DFT results

| formula | symmetry | system | functional | remark | result |
|---|---|---|---|---|---|
| Cd10SSe9 | Cm | - | DFT (r2SCAN) | - | hole mass (harmonic mean over directions) 0.249 m_e |
| AgTlTeO3 | Iba2 | - | rev-vdW-DF2 | - | volume 18 Å³ per atom |
| ordered Al0.5In0.5GaO3 | P-3m1 | (10-10) biaxial strain, ε = +0.75% | MACE-MPA-0 (machine-learned potential) | - | volume 11 Å³ per atom |
| Al2InSc3N6 | P4mm | +1.6% biaxial strain in (001), no Poisson relaxation | DFT-PBE | - | lowest optical phonon at the zone centre (negative if imaginary) -169.8 cm⁻¹ |
| LiAgGa2S4 | I-42m | -1.2% biaxial strain in the (001) plane | DFT-PBEsol | doubtful: the differences between the cells may be largely numerical noise or rounding | mean electron mass 0.23 electron masses |
| HfPdGe | P4/nmm | - | DFT (r2SCAN) | - | energy of formation -0.3 eV per atom |
| SiGa | I-4m2 | - | DFT-PBE | - | lattice constant a 5.024 Å; lattice constant c 2.733 Å; density 4.710 g/cm³; mean distance to the nearest neighbour 2.603 Å |
| WZrK2O6 | P4/mmm | - | DFT (r2SCAN) | - | density of states within about 0.2 eV of the Fermi level 0.090 states/eV per atom |